| Compound | Symmetry | Functional | Result |
|---|---|---|---|
| TiPtS2Se2 | P3m1 | LDA | average DOS within approximately ±0.2 eV of the Fermi level 0.214 states/eV per atom |
| CaAg2Zn2 | I4/mmm, tetragonal | SG4 | average DOS within approximately ±0.2 eV of the Fermi level 0.442 states/eV per atom; modulus of rigidity (Hill average) 19.01 GPa; polycrystalline Young's modulus (Hill) 52.07 GPa; second-order elastic constant C11 72.04 GPa; second-order elastic constant C12 57.19 GPa; second-order elastic constant C13 64.68 GPa |